{"compound": "alpha-NiMoO4", "space_group": "C2/m", "system": "Mn substituting for Ni (site 1 of 2), 1 in 4", "method": "DFT-LDA", "net spin moment of the cell [μB]": 7, "largest spin moment on one atom [μB]": 1.740}